{"compound": "4H-SiC", "space_group": "P6_3mc, #186", "system": "C_Si–C_i pair, 4H polytype, charge +1, spin 1/2, on the quasi-cubic site of Si, about Cs symmetry, nucleus: Si with 4 C at 1.86 to 1.89 Å, 2.6 Å from the atom with the most spin, mean of 2 alike", "method": "PBEsol on HSE06 geometries", "remark": "the isotropic part lacks core polarization", "isotropic hyperfine constant a(²⁹Si) [MHz]": -49.7, "A_dip(²⁹Si) (A∥ = A_iso + 2A_dip) [MHz]": -2.62}